Calculated properties

At the AM05 level, Sn2Pb2CGe3 [No. 25] shows a density of states within about 0.2 eV of the Fermi energy of 0.202 states/eV per atom.